| crystal | functional | remark | result |
|---|---|---|---|
| P-4m2 AlInP2(112) [zincblende (110)] on P-4m2 InGaAs2(112) [zincblende (110)] | r2SCAN+rVV10 | - | work of separation per unit interface area 1.71 J m-2; min. cross-interface atomic distance 2.39 Å; interface dipole 0.07 eV |
| P63mc GaN(11-20) on R-3c Al6Ge5(10-11) | r2SCAN+rVV10 | - | work of separation per unit area 1.98 J m-2; smallest cross-interface atomic separation 1.85 Å; interface dipole 0.07 eV |
| Ta₄AlC₃ (0001) (P6₃/mmc)/TlInSe₂ (100) (I4/mcm) junction | r2SCAN+rVV10 | this method failed a lab check: work of separation | work of separation per unit area 2.02 J m-2 |
| K₃P (10-10) (P6₃/mmc)/AlGaAs₂ (100) (P-4m2) [zincblende (110)] junction | r2SCAN+rVV10 | - | work of separation per unit area 0.67 J m-2; smallest cross-interface atomic separation 2.31 Å; interface dipole -2.52 eV |
| Mo (110)/V₂C (111) (ζ-Fe2N structure) | r2SCAN+rVV10 | - | interface separation energy 4.53 J m-2; work of adhesion (limited to the metal's work of cohesion) 4.53 J m-2; θ_c 70 °; interface distance d_int 1.59 Å |
| F-43m CdS(110) on R-3m CuAlO2(01-12) | r2SCAN+rVV10 | - | work of separation per unit area 0.81 J m-2; smallest cross-interface atomic separation 2.57 Å; interface dipole 0.34 eV |
| Y₂MoO₆ (010) (C2/c)/Rb₂S (110) (Fm-3m) junction | r2SCAN+rVV10 | - | work of separation per unit area 0.72 J m-2; smallest cross-interface atomic separation 2.63 Å; interface dipole 2.02 eV |
| YAg (110) (Pm-3m)/SrZrN₂ (10-14) (R-3m) junction | r2SCAN+rVV10 | this method failed a lab check: work of separation | work of separation per unit area 1.49 J m-2 |